First-principles data

Task: estimate the r2SCAN+rVV10 result for Pb2Sn2S3Te in Amm2.
Answer: atomic volume 26.7 A^3/atom